Ba4GeBi4 (space group P42/nmc) / r2SCAN+rVV10 / formation energy from the elements: -0.93 eV atom⁻¹
ZnV2O(PO4)2 (space group Pnma) / r2SCAN+U / formation energy from the elements: -2.41 eV atom⁻¹
La₃Au₂Si₃ (space group Cmcm, orthorhombic) / DFT-r2SCAN / formation energy from the elements: -0.86 eV atom⁻¹
MgMnGa2 (space group P4/mmm) / DFT-r2SCAN / formation energy from the elements: -0.14 eV atom⁻¹
Li₃BiBr₆ (space group C2, monoclinic) / r2SCAN+rVV10 / formation energy from the elements: -1.36 eV atom⁻¹
LaMgB12 (space group P4/mmm) / DFT-r2SCAN / formation energy from the elements: -0.32 eV atom⁻¹
HfNbAg₂Ge₄ (space group P4mm, tetragonal) / DFT-r2SCAN / formation energy from the elements: -0.21 eV atom⁻¹
BaHgBe2F8 (space group C2/m) / DFT-r2SCAN / formation energy from the elements: -3.20 eV atom⁻¹
Sc3Ru2Zn (space group P-3m1) / DFT-r2SCAN / formation energy from the elements: -0.57 eV atom⁻¹
Sr2IrPd3Sb4 (space group P-4m2) / DFT-r2SCAN / formation energy from the elements: -0.74 eV atom⁻¹
Sr2Ag2Ga (space group C2/m) / DFT-r2SCAN / formation energy from the elements: -0.33 eV atom⁻¹
CuInHfSe₄ (space group Imma, orthorhombic) / DFT-r2SCAN / formation energy from the elements: -0.93 eV atom⁻¹
Li₄TmY₃Te₈ (space group R-3m, rhombohedral) / r2SCAN+rVV10 / formation energy from the elements: -1.52 eV atom⁻¹
CsCuCo₂Cl₈ (space group R-3, rhombohedral) / r2SCAN+U+rVV10 / formation energy from the elements: -1.05 eV atom⁻¹
CrRu5 (space group Cm) / DFT-r2SCAN / formation energy from the elements: 0.03 eV atom⁻¹
Pa₃NpN₇ (space group Cmcm, orthorhombic) / DFT-r2SCAN / formation energy from the elements: -1.82 eV atom⁻¹